First-principles data

Crystal & Symmetry & Case & Method & Remark & Highest optical phonon frequency at Γ [1/cm] \\
\hline
Sr$_2$CaIn$_3$Bi$_6$ & C2/m & +4.5% shear deformation between [001] and [010] & r²SCAN & without LO-TO splitting & 155 \\
Sc$_3$P$_2$Se & Immm & - & GGA-PBEsol & without LO-TO splitting & 341 \\
In$_5$AlP$_4$As$_2$ & P3m1 & +2.4% (0001) biaxial strain & GGA-PBEsol & without LO-TO splitting & 413 \\
Ga2SnTe & I-42d & - & GGA-PBEsol & without LO-TO splitting & 235 \\
PtNi$_4$ & I4/m & -1.5% uniaxial strain parallel to [110] & SevenNet-0 (machine-learned potential) & without LO-TO splitting & 237 \\
Rb$_2$VCl$_3$F & Immm & +0.8% uniaxial strain parallel to [001] & r²SCAN & not the ground state; without LO-TO splitting & 363 \\
Sr2RuZnO6 & I4/m & - & GGA-PBEsol & without LO-TO splitting & 738 \\
TiRuRhGe & F$\bar{4}$3m & at the lattice parameters of MnRuRhGe & GGA-PBEsol & without LO-TO splitting & 256 \\
Nowotny–Juza LiZnAs & - & - & GGA-PBEsol & without LO-TO splitting & 330 \\
MgAl$_2$Se$_4$ & I$\bar{4}$2m & - & r²SCAN & without LO-TO splitting & 418 \\
ordered ZrTa$_{0.5}$Nb$_{0.5}$O$_4$F & P2 & - & PET-OMAD-S (machine-learned potential) & without LO-TO splitting & 881 \\
NiAs-type VS & - & - & SevenNet-0 (machine-learned potential) & without LO-TO splitting & 373 \\
ScNi$_4$Ga & Cmmm & - & HSE03 & without LO-TO splitting & 357 \\
HfMnPtRh & F$\bar{4}$3m & - & r²SCAN & without LO-TO splitting & 196 \\
NbVWSi$_6$ & Fmm2 & - & GGA-PBEsol & without LO-TO splitting & 412 \\
Sb2S2Se & R-3m & - & optB86b-vdW & without LO-TO splitting & 271 \\
WC-type TaC & P$\bar{6}$m2 & - & GGA-PBEsol & without LO-TO splitting & 524 \\
SrTeO$_4$ & R$\bar{3}$m & - & MACE-MPA-0 (machine-learned potential) & without LO-TO splitting & 718 \\
Lu2ZrIn & P4/mmm & on the lattice of Sc2ZrIn & HSE & without LO-TO splitting & 172 \\
ScAgCd2 & Fm-3m & +1.6% biaxial strain in the (111) plane, other dimensions held & HSEsol & without LO-TO splitting & 213 \\
Au$_3$Ga$_3$S$_3$Te$_2$Se & P31m & - & rVV10 & without LO-TO splitting & 289 \\
ordered Sn$_{0.2}$Si$_{0.8}$ & I$\bar{4}$m2 & - & r²SCAN & without LO-TO splitting & 478 \\
ordered Sr$_{0.25}$Ca$_{0.75}$Ge & Cm & - & GGA-PBEsol & without LO-TO splitting & 214 \\
GdCuOSe & P4/nmm & +0.75% uniaxial strain parallel to [100] & GGA-PBEsol & without LO-TO splitting & 494 \\